Calculated properties

vdW-DF-C09 predicts that a neutral Al-on-Cu antisite (4-fold site) in Cu3In2AlO6 (C2/m) (36-atom cell, from the pure elements) (remark: doubtful: it includes the strain energy of another functional's geometry) has a formation energy E_f of -0.76 eV.